First-principles data

1. Al3PSb2 (space group I-4m2, tetragonal), (001)-plane biaxial strain: -1.5%: PBEsol on HSE06 bands + spin-orbit coupling electron mobility at 300 K (mean over directions) 876.5 cm²/(V s), electron mobility at 300 K (in the strained plane, on average) 957.0 cm²/(V s), electron mobility at 300 K (normal to the strained plane) 715.4 cm²/(V s), hole mobility at 300 K (mean over directions) 1045 cm²/(V s), hole mobility at 300 K (in the strained plane, on average) 1241 cm²/(V s), hole mobility at 300 K (normal to the strained plane) 652.3 cm²/(V s)
2. 2H delafossite AuAlO2: PBEsol on HSE06 bands + spin-orbit coupling electron mobility at 300 K (mean over directions) 129.0 cm²/(V s), electron mobility at 300 K (in the basal plane) 81.11 cm²/(V s), electron mobility at 300 K (along c) 224.7 cm²/(V s)